DFT results

Within PBEsol+DMFT, Ni(Al) in delafossite AlCuO2 [R-3m, No. 166] (substituted fraction x = 1/7) is found to have a largest long-lived d-shell local moment in the paramagnetic state of 1.800 μ_B and a largest instantaneous d-shell magnetic moment of 1.852 μ_B. Within PBEsol+DMFT, a neutral O interstitial in La3MnGaS7 [P63] (24-atom cell) (remark: not the ground state) is found to have a largest long-lived d-shell local moment in the paramagnetic state of 4.720 μ_B and a largest instantaneous d-shell magnetic moment of 4.750 μ_B. Within PBEsol+DMFT, a MnTiSb(010) slab [Pnma, No. 62] (t_film = 3.8 Å) is found to have a largest long-lived d-shell local moment in the paramagnetic state of 3.582 μ_B and a largest instantaneous d-shell magnetic moment of 3.712 μ_B. ScCo2 [P63/mmc] was studied in PBEsol+DMFT, where its largest long-lived d-shell local moment in the paramagnetic state equals 0.366 μ_B, its largest instantaneous d-shell magnetic moment equals 1.497 μ_B and its mass enhancement m*/m equals 1.640. antiperovskite MgCo3C [Pm-3m] was studied in PBEsol+DMFT, where its largest long-lived d-shell local moment in the paramagnetic state equals 0.363 μ_B and its largest instantaneous d-shell magnetic moment equals 1.434 μ_B. Within PBEsol+DMFT, Mo2VTi2 [R-3m, No. 166] is found to have a largest long-lived d-shell local moment in the paramagnetic state of 0.248 μ_B, a largest instantaneous d-shell magnetic moment of 1.909 μ_B and a mass enhancement m*/m of 1.196. Within PBEsol+DMFT, V(Fe)[0] in FeGdSi [P4/nmm, No. 129] (periodic cell with 24 atoms) is found to have a largest long-lived d-shell local moment in the paramagnetic state of 0.354 μ_B and a largest instantaneous d-shell magnetic moment of 1.739 μ_B. V(Ag)[0] (8-fold site) in Ag3FeF7 [Cmmm, No. 65] (periodic cell with 33 atoms) was studied in PBEsol+DMFT (remark: not the ground state), where its largest long-lived d-shell local moment in the paramagnetic state equals 4.810 μ_B and its largest instantaneous d-shell magnetic moment equals 4.828 μ_B. Within PBEsol+DMFT, Y(Ca) in Cr2CaO6 [C2/m, No. 12] (substituted fraction x = 1/4) is found to have a largest long-lived d-shell local moment in the paramagnetic state of 1.666 μ_B and a largest instantaneous d-shell magnetic moment of 2.186 μ_B. Within PBEsol+DMFT, Lu(Sc) in CrScS3 [R-3, No. 148] (substituted fraction x = 1/6) is found to have a largest long-lived d-shell local moment in the paramagnetic state of 3.100 μ_B and a largest instantaneous d-shell magnetic moment of 3.311 μ_B. WMo3Se8 [Imm2, No. 44] was studied in PBEsol+DMFT, where its largest long-lived d-shell local moment in the paramagnetic state equals 0.000 μ_B and its largest instantaneous d-shell magnetic moment equals 1.756 μ_B. Co2PtCu4Al3 [P3m1] was studied in PBEsol+DMFT, where its largest long-lived d-shell local moment in the paramagnetic state equals 0.938 μ_B and its largest instantaneous d-shell magnetic moment equals 1.556 μ_B. Bi3Mn2 [R-3c, No. 167] was studied in PBEsol+DMFT, where its largest long-lived d-shell local moment in the paramagnetic state equals 3.447 μ_B and its largest instantaneous d-shell magnetic moment equals 3.601 μ_B. A (10-10)-oriented film of CoScGe (≈11-Å-thick layer with the outermost Sc substituted by Y, indices in the ordered crystal's lattice basis) was studied in PBEsol+DMFT, where its largest long-lived d-shell local moment in the paramagnetic state equals 0.306 μ_B, its largest instantaneous d-shell magnetic moment equals 1.470 μ_B and its mass enhancement m*/m equals 1.350. Within PBEsol+DMFT, Zn(Fe) in FeHf5Sb2 [C2/c, No. 15] (substituted fraction x = 1/4) is found to have a largest long-lived d-shell local moment in the paramagnetic state of 0.389 μ_B and a largest instantaneous d-shell magnetic moment of 1.803 μ_B. Within PBEsol+DMFT, a neutral Pt vacancy in VPtGa [Cmcm] (24-atom cell) is found to have a largest long-lived d-shell local moment in the paramagnetic state of 1.576 μ_B and a largest instantaneous d-shell magnetic moment of 2.408 μ_B. NiB [Cmcm, No. 63] was studied in PBEsol+DMFT, where its largest long-lived d-shell local moment in the paramagnetic state equals 0.029 μ_B and its largest instantaneous d-shell magnetic moment equals 1.054 μ_B. an alpha-Fe(110) slab (t_film = 11.8 Å) was studied in PBEsol+DMFT, where its largest long-lived d-shell local moment in the paramagnetic state equals 2.161 μ_B and its largest instantaneous d-shell magnetic moment equals 2.565 μ_B. a Ru2SrGe2(101) slab [I4/mmm, No. 139] (t_film = 7.9 Å) was studied in PBEsol+DMFT, where its largest long-lived d-shell local moment in the paramagnetic state equals 0.242 μ_B, its largest instantaneous d-shell magnetic moment equals 1.455 μ_B and its mass enhancement m*/m equals 1.230. Within PBEsol+DMFT, a RhLa2MgO6(010) slab [P2_1/c, No. 14] (t_film = 11.2 Å) is found to have a largest long-lived d-shell local moment in the paramagnetic state of 0.773 μ_B and a largest instantaneous d-shell magnetic moment of 1.394 μ_B. V(Fe)[0] in AlFeSi [I4mm, No. 107] (periodic cell with 27 atoms) was studied in PBEsol+DMFT, where its largest long-lived d-shell local moment in the paramagnetic state equals 0.643 μ_B and its largest instantaneous d-shell magnetic moment equals 1.701 μ_B. Ta(Nb) in Ag2Co4NbTi [P-4m2, No. 115] (substituted fraction x = 1/4) was studied in PBEsol+DMFT, where its largest long-lived d-shell local moment in the paramagnetic state equals 0.333 μ_B and its largest instantaneous d-shell magnetic moment equals 1.767 μ_B. Within PBEsol+DMFT, Mn2Ge [P-62m, No. 189] is found to have a largest long-lived d-shell local moment in the paramagnetic state of 2.993 μ_B and a largest instantaneous d-shell magnetic moment of 3.274 μ_B. Hf(V) in D022 Al3V [I4/mmm, No. 139] (substituted fraction x = 1/9) was studied in PBEsol+DMFT, where its largest long-lived d-shell local moment in the paramagnetic state equals 0.218 μ_B and its largest instantaneous d-shell magnetic moment equals 1.870 μ_B. Within PBEsol+DMFT, Cl(O) (site 1 of 2) in VCa2O3 [Immm, No. 71] (substituted fraction x = 1/24) is found to have a largest long-lived d-shell local moment in the paramagnetic state of 3.844 μ_B and a largest instantaneous d-shell magnetic moment of 3.888 μ_B. Within PBEsol+DMFT, the (11-20) surface of Fe5Si [P-3m1] (3.9 Å film) is found to have a largest long-lived d-shell local moment in the paramagnetic state of 2.167 μ_B and a largest instantaneous d-shell magnetic moment of 2.543 μ_B. Within PBEsol+DMFT, a FeHfScMg(110) slab [P4mm, No. 99] (t_film = 4.3 Å) is found to have a largest long-lived d-shell local moment in the paramagnetic state of 0.214 μ_B, a largest instantaneous d-shell magnetic moment of 1.740 μ_B and a mass enhancement m*/m of 1.123. NiFeHf4As2 [Pm, No. 6] was studied in PBEsol+DMFT, where its largest long-lived d-shell local moment in the paramagnetic state equals 0.293 μ_B, its largest instantaneous d-shell magnetic moment equals 1.752 μ_B and its mass enhancement m*/m equals 1.148. Pb(P) (site 1 of 4) in CrSi4P4 [P1, No. 1] (substituted fraction x = 1/16) was studied in PBEsol+DMFT, where its largest long-lived d-shell local moment in the paramagnetic state equals 2.514 μ_B and its largest instantaneous d-shell magnetic moment equals 2.912 μ_B. Within PBEsol+DMFT, V(Co)[0] in Al3CoMn2 [P4/mmm, No. 123] (periodic cell with 24 atoms) is found to have a largest long-lived d-shell local moment in the paramagnetic state of 2.596 μ_B and a largest instantaneous d-shell magnetic moment of 2.989 μ_B. Within PBEsol+DMFT, Li(Zn) in ZnIrNb [P-62m, No. 189] (substituted fraction x = 1/9) is found to have a largest long-lived d-shell local moment in the paramagnetic state of 0.137 μ_B and a largest instantaneous d-shell magnetic moment of 1.748 μ_B. Within PBEsol+DMFT, Al3CuNb2 [R-3m, No. 166] is found to have a largest long-lived d-shell local moment in the paramagnetic state of 0.050 μ_B and a largest instantaneous d-shell magnetic moment of 1.732 μ_B.